Calculated properties

HSE gives Rb6Ge2O7 (P21/c) a calculated direct band gap of 4.60 eV and a calculated band gap in the presence of spin-orbit coupling of 4.60 eV.
HSE predicts that Sc2PuCl6 (C2/m, No. 12) has a calculated direct band gap of 0.65 eV.
HSE gives dicesium uranium hexabromide (Cs2UBr6) (Fm-3m, No. 225) a calculated direct band gap of 3.10 eV.
HSE gives Rb4Tc6S13 (C2/c) a calculated direct band gap of 1.70 eV and a calculated band gap in the presence of spin-orbit coupling of 1.69 eV.
HSE predicts that SnClF3 (R-3, No. 148) has a calculated direct band gap of 3.94 eV, a calculated band gap in the presence of spin-orbit coupling of 3.79 eV and a calculated minimum vertical band gap in the presence of SOC of 3.90 eV.
HSE gives Na2Cr2O7·2H2O (P21, No. 4) a calculated direct band gap of 4.30 eV and a calculated band gap in the presence of spin-orbit coupling of 4.30 eV.
HSE gives titanium(II) oxide (TiO) (P1, No. 1) a calculated direct band gap of 1.04 eV.
GW (G0W0@r2SCAN) gives BaZnB2O5 (C2, No. 5) a calculated direct band gap of 7.06 eV, a quasiparticle weight at the valence band maximum of 0.80, a quasi-particle pole strength at the conduction band bottom of 0.86, a calculated band gap in the presence of spin-orbit coupling of 6.54 eV and a calculated minimum vertical band gap in the presence of SOC of 7.05 eV.
r²SCAN gives RbY(SeO3)2 (Pnma, No. 62) a calculated direct band gap of 4.81 eV.
HSE gives Rb2CeNpS4 (P2/m, No. 10) a calculated direct band gap of 2.12 eV.
HSE predicts that C7H7NO3 (P-1, No. 2) has a calculated direct band gap of 3.46 eV and a calculated band gap in the presence of spin-orbit coupling of 3.42 eV.
HSE predicts that ordered TlI0.5Cl0.5 (R3m, No. 160) has a calculated direct band gap of 2.88 eV, a calculated band gap in the presence of spin-orbit coupling of 2.37 eV and a calculated minimum vertical band gap in the presence of SOC of 2.55 eV.
HSE predicts that Fr2PaI6 (Fm-3m) has a calculated direct band gap of 3.21 eV.
HSE predicts that Cs2Mg3Br8 (C2/m, No. 12) has a calculated direct band gap of 5.05 eV and a calculated band gap in the presence of spin-orbit coupling of 4.93 eV.
HSE predicts that Mg2ScPaN4 (P2/m) has a calculated direct band gap of 3.18 eV, a calculated band gap in the presence of spin-orbit coupling of 2.32 eV and a calculated minimum vertical band gap in the presence of SOC of 3.17 eV.
HSE gives KAuTe3 (C2/c, No. 15) a calculated direct band gap of 1.32 eV, a calculated band gap in the presence of spin-orbit coupling of 1.09 eV and a calculated minimum vertical band gap in the presence of SOC of 1.26 eV.
GW (G0W0@r2SCAN) gives CdIn2SiAs4 (I-42m) a calculated direct band gap of 1.00 eV, a quasiparticle weight at the valence band maximum of 0.75, a quasi-particle pole strength at the conduction band bottom of 0.77, a calculated band gap in the presence of spin-orbit coupling of 0.92 eV and a calculated minimum vertical band gap in the presence of SOC of 0.92 eV.
HSE gives Cu3ScTe3 (R-3, No. 148) a calculated direct band gap of 1.33 eV, a calculated band gap in the presence of spin-orbit coupling of 0.82 eV and a calculated minimum vertical band gap in the presence of SOC of 1.06 eV.
HSE predicts that CsLaMgBr6 (P-31c, No. 163) has a calculated direct band gap of 5.54 eV, a calculated band gap in the presence of spin-orbit coupling of 5.38 eV and a calculated minimum vertical band gap in the presence of SOC of 5.38 eV.
HSE predicts that K4UO2(PO4)2 (P42/nmc, No. 137) has a calculated direct band gap of 4.15 eV, a calculated band gap in the presence of spin-orbit coupling of 3.97 eV and a calculated minimum vertical band gap in the presence of SOC of 3.97 eV.
HSE predicts that Ba3Al2ZrO8 (P-3m1, No. 164) has a calculated direct band gap of 5.27 eV and a calculated band gap in the presence of spin-orbit coupling of 5.18 eV.
HSE predicts that Cu3ZnF8 (P1, No. 1) has a calculated direct band gap of 4.29 eV.
HSE predicts that skutterudite Sn3Ir2Te3 has a calculated direct band gap of 1.14 eV, a calculated band gap in the presence of spin-orbit coupling of 1.13 eV and a calculated minimum vertical band gap in the presence of SOC of 1.13 eV.
HSE gives RbCdCrBr6 (P312, No. 149) a calculated direct band gap of 3.26 eV.